DFT results

ZrPtSe$_2$Te$_2$ in Cm
functional: rev-vdW-DF2
formation enthalpy: -0.72 eV per atom

C$_{13}$H$_{17}$Br$_2$N$_5$O$_2$Pt in P$\bar{1}$
functional: HSE06+D3(BJ)
remark: doubtful: the cell isn't fully relaxed
volume: 11.2 Å^3/atom

Co$_2$Pd$_3$Ni$_3$ in Pmmm
functional: r2SCAN
net spin moment: 0.94 μB per atom

Mg$_3$WN$_4$ in C2/m, +1% biaxial strain parallel to (001)
functional: HSE06
calculated band gap: 3.13 eV